DFT results

## IrCu2 (space group C2/m)
WC results
average DOS within approximately ±0.2 eV of the Fermi level: 1.179 states/eV per atom

## ordered Zn0.5Cd0.5HOF (space group Pm)
PBEsol results
electron effective mass m*: 0.36 m_0

## HfZrSe2Te2 (space group P-3m1)
HSE06 results
average DOS within approximately ±0.2 eV of the Fermi level: 0.156 states/eV per atom

## ordered InTe0.5S0.5 (space group Pmn21), uniaxial strain ∥ [001]: +1%
PBEsol results
remark: doubtful: it relaxed to a cell whose proportions differ from the given one's by over 8%; without LO-TO splitting
highest Γ-point phonon frequency: 276 cm-1